First-principles data

## monolayer MoS2 with 8.6 S per nm² replaced by F, removal of one surface atom as SF4(g), 1.40 nm² cell
RPBE//r2SCAN+rVV10 results
remark: not checked against measurements; a rebuilt layer, which a real surface needn't reach; an upper bound
ΔE_rem (minimum over sites found, any ligands supplied by the surface): 11.87 eV

## alpha-Al2O3, N substitutional on O next to a N substitutional on O, charge -1, spin 1/2, about C1 symmetry, nucleus: Al with 5 O at 1.86 to 2.01 Å and 1 N at 1.87 Å, 1.87 Å from the atom with the most spin
HSE06 results
e²qQ/h of ²⁷Al: -7.65 MHz
asymmetry parameter of the electric-field-gradient (EFG) tensor: 0.46
spin density integrated over the atom's Voronoi cell: 0.001 electrons
PAW-sphere s spin population of the atom: -0.002 electrons
p-orbital spin population in the atom's PAW sphere: -0.002 electrons
d contribution to the site's PAW-sphere spin magnetisation: 0.002 electrons

## zinc-blende GeSi (F-43m), Gd on Si's site
r2SCAN with HSE06 band edges results
remark: not converged with the cell's size; a charge may not be stable; this method missed its lab check on levels
ZPL (e⁻ capture at q = 0): 0.59 eV
E_rel (e⁻ capture at q = 0): 0.25 eV
average vibrational quantum for electron capture by a centre of charge 0: 18 meV
Huang–Rhys factor (lower bound) for electron capture in the 0 charge state: 13.8
classical activation energy for non-radiative electron capture by a centre of charge 0: 0.12 eV
FWHM at 300 K of the luminescence from electron capture by a centre of charge 0: 0.27 eV

## amorphous In-Ga-Zn oxide (In:Ga:Zn = 4:1:1), In atom (bonded to 5 O; 3.64 Å from the defect) at an O vacancy holding one H (charge -1; as H on metal; the missing O was bonded to 3 In and 1 Zn; nearest metals Zn at 1.6 Å, In at 2.1 Å, In at 2.2 Å, In at 3.6 Å and In at 3.7 Å)
HSE06 on r2SCAN geometries results
remark: such values missed their lab check, which had only other elements; a learned potential made the glass; it may ionize in a larger cell; metals trap two of the electrons, and in HSE06 such forms are almost never as stable as charge +1; includes a lasting rearrangement of the glass; the sign means little, as η is near 1
¹¹⁵In quadrupolar coupling constant C_Q: 217 MHz

## AsH3 on clean NiSi(010) (Pnma setting, b the shortest axis), coverage 0.89 per nm², reacted: split into AsH (on Ni and Si) and 2 × H (on Si), 2 As-H bonds opened
r2SCAN+rVV10 results
remark: not checked against measurements; the thin slab distorts; the surface is metastable, as it has a lower form; other products may be lower
adsorption energy with surface reaction, referenced to the gas-phase molecule (exothermic negative): -2.83 eV

## gaseous AlMeF2, name: difluoro(methyl)aluminium
binary-encounter-Bethe (BEB) theory on Hartree-Fock orbitals with an ωB97M-V threshold results
remark: not checked against measurements
total electron ionization cross section at 100 eV: 6.85 Å²
total electron ionization cross section at 200 eV: 5.85 Å²
total electron ionization cross section at 500 eV: 3.66 Å²
total electron ionization cross section at 1000 eV: 2.28 Å²

## non-crystalline InGaZnO4, O atom (bonded to 3 In and 1 Ga; 3.60 Å from the defect) at interstitial H (charge -1; as a hydroxyl; nearest metals Ga at 2.4 Å, Zn at 2.7 Å, In at 2.7 Å, Ga at 2.9 Å and Ga at 3.0 Å)
LAK on r2SCAN geometries results
remark: such values missed their lab check; a learned potential made the glass; metals trap two of the electrons, and in HSE06 such forms are almost never as stable as charge +1; includes a lasting rearrangement of the glass
¹⁷O quadrupole coupling C_Q (eQV_zz/h): 2.64 MHz

## surface reaction CH3CCH_ads → CH3CC_ads + H_ads on CoAl(110), Al/Co termination
rev-vdW-DF2 results
remark: this method missed its lab check
activation energy (E_a) relative to the adsorbed reactant state: 0.99 eV
E_TS relative to the gas-phase reactant: -1.93 eV

## gaseous WS3, name: tungsten trisulfide
ωB97M-V//ωB97X-D3(BJ) results
remark: not checked against measurements; lacks the spin-orbit correction
vertical detachment energy of the anion: 4.39 eV

## amorphous In-Ga-Zn oxide (In:Ga:Zn = 2:1:3), Zn atom (bonded to 4 O; 2.32 Å from the defect) at an O vacancy holding one H (charge -1; as H on metal; the missing O was bonded to 2 In and 2 Zn; nearest metals Zn at 1.9 Å, In at 1.9 Å, Zn at 2.3 Å, In at 2.6 Å and Zn at 3.7 Å)
HSE06 on r2SCAN geometries results
remark: such values missed their lab check; a learned potential made the glass; it may ionize in a larger cell; metals trap two of the electrons, and in HSE06 such forms are almost never as stable as charge +1
zinc-67 quadrupolar coupling C_Q: -14.4 MHz

## NH2/NH-terminated amorphous Si3N4 (4.3 NH2/nm², 4.3 NH/nm²), reaction C7H5O2* + H* → C6H6 + CO2* at a full inhibitor layer of benzoic acid (bound by PhCOOH + NH2* → C7H5O2* + NH3; 4.3 per nm²), 1.16 nm² cell
transition-state theory on rev-vdW-DF2//r2SCAN+rVV10 results
remark: r2SCAN+rVV10 missed its lab check on layers' densities and losses; its edge-sharing tetrahedra may be unusually reactive; one patch of a glass that a learned potential made; the loss may only thin the layer; the slab has a lower form; with estimated vibrations
log₁₀ of the net reaction rate per surface site (s⁻¹) at 150 °C, side reactions ignored: -29.5
log₁₀ of the net reaction rate per surface site (s⁻¹) at 250 °C, side reactions ignored: -21.2
log₁₀ of the net reaction rate per surface site (s⁻¹) at 350 °C, side reactions ignored: -15.6
log₁₀ of the net reaction rate per surface site (s⁻¹) at 450 °C, side reactions ignored: -11.5

## near-interface oxygen vacancy in a-Al2O3/a-SiO2, 2.1 Å into the amorphous Al2O3 from interface 1, total charge +1, reaction: H in the O vacancy → the vacancy + H on a nearby anion
HSE06 + transition-state theory with a kT/h prefactor results
remark: one path at one site in one model; the products have a lower arrangement; not checked against measurements
decadic logarithm of the ZPVE-corrected rate constant of the reverse reaction in s⁻¹ at 125 °C: 8.9
decadic logarithm of the ZPVE-corrected rate constant of the reverse reaction in s⁻¹ at 400 °C: 10.8

## HOCH2CH2OH → HOCHCH2OH + H (gas phase), parent molecule: ethylene glycol
r2SCAN-D4//ωB97X-D3(BJ) results
remark: not checked against measurements
ΔE_diss(0 K): 3.74 eV

## TaPt3 (P21/m), r2SCAN structure, axes a < b < c
PBEsol + Boltzmann transport with a constant mean free path results
remark: the same calculation in r2SCAN missed its lab check; so anisotropic that a polycrystal's value can lie far from the mean
apparent charge-carrier density from the modulus of the mean Hall constant at 295 K: 1.06 ×10²² cm⁻³
Hall mobility at 295 K normalized to a 1 nm mean free path: 2.14 cm²/(V s)

## clean Si(001)-(2×1) surface, gain peak (mostly the symmetric Si-H stretch of SiH3 bonded to Ge) in the infrared difference spectrum (after less before, reacting groups only, field normal to the surface, 20 cm-1 line width) of the step SiH4(g) → SiH3* + H* (at neighbouring atoms of two dimers in one row (bare Si and bare Ge)), 2.4 nm² cell
r2SCAN+rVV10 results
remark: the product may have lower forms
harmonic frequency: 2208 cm⁻¹

## reaction TaOBr2(g) + e⁻ → TaOBr⁻(g) + Br(g)
PBE0-D3(BJ)//ωB97X-D3(BJ) results
remark: not checked against measurements; includes a large, rough spin-orbit shift
thermodynamic threshold energy at 0 K: 2.80 eV

## amorphous Ta2O5 film surface with an areal OH density of 4.7/nm², reaction O-H* + Ru(C6H6)(chd) → O-Ru(chd)(C6H6·H)* (Ru(C6H6)(chd) = (benzene)(1,3-cyclohexadiene)ruthenium), 1.27 nm² cell, gas at 10 Pa
transition-state theory on ωB97M-V//r2SCAN+rVV10 results
remark: r2SCAN+rVV10 missed its lab check on sticking probabilities; a lower path may exist; one patch of a glass that a learned potential made; the slab has a lower form; with estimated vibrations
log10 of the rate constant from the adsorbed state in s⁻¹ at 250 °C: -3.2

## aqueous-phase reaction of the HF2⁻ anion with the cyclic silicon nitride cluster SiF2NH(SiH2NH)2 that breaks the Si–N bond of SiF2-NH, 3 further explicit waters, etchant at 1 mol/L, associative path
LC-ωPBE-D3(BJ)/SMD//B3LYP-D4 results
remark: this method missed its lab check
ΔG of the product complex vs. separated reactants (25 °C): -65.7 kJ/mol

## amorphous In-Ga-Zn oxide (In:Ga:Zn = 2:1:1), In atom (with a share of the trapped electrons; neighbours O at 2.17, 2.18 and 2.44 Å; H at 2.10 Å; nearest metal In at 3.03 Å; 1.89 Å from the defect) at an O vacancy holding one H (charge -1; as H on metal; the missing O was bonded to 2 In and 1 Ga; nearest metals In at 1.9 Å, Ga at 2.1 Å, In at 2.3 Å, Zn at 2.7 Å and Zn at 3.2 Å)
LAK on r2SCAN geometries results
remark: such values missed their lab check, which had only other elements; a learned potential made the glass; it may ionize in a larger cell; metals trap two of the electrons, and in HSE06 such forms are almost never as stable as charge +1; the sign means little, as η is near 1
¹¹⁵In quadrupolar coupling constant C_Q: -263 MHz
EFG tensor asymmetry: 0.94

## gaseous SiCl(NMe2)2, name: chlorobis(dimethylamido)silicon
ωB97X-D3(BJ) results
ZPVE: 4.589 eV

## AlH2F* → AlH2* + F* on W(110)
harmonic transition-state theory on RPBE//rev-vdW-DF2 results
log10 of the forward rate constant in s⁻¹ at 200 °C: -1.0
log10 of the forward rate constant in s⁻¹ at 300 °C: 1.4
log10 of the forward rate constant in s⁻¹ at 400 °C: 3.1
base-10 logarithm of the per-site reverse rate constant in s⁻¹ at 300 °C and unit coverages: 11.2
base-10 logarithm of the reactive sticking coefficient at 300 °C: 0.0

## P impurity in the Σ5 (001) twist GB of fcc Ir, most stable site, one solute atom per 0.74 nm²
r2SCAN results
smallest P-Ir spacing around the P solute: 2.25 Å
Q_Bader(P solute): 0.25 e
Voronoi volume of the P solute: 14.3 Å3

## aqueous equilibrium [Sc(H2O)7]³⁺ + Cl⁻ ⇌ [ScCl(H2O)7]²⁺
ωB97M-V/C-PCM//B3LYP-D4 with no outer waters results
remark: the same calculation in ωB97M-V/SMD missed its lab check
log₁₀ K_bind (25 °C): 10.4

## Al1 As1, H substitutional on As, charge +2, H relaxed off the site, no free-carrier scattering, 1e20 defects/cm³
r2SCAN + T-matrix and Boltzmann transport results
remark: this method missed its lab check on dopants that give free carriers
κ_L (300 K, defect mass perturbation only): 55.5 W/mK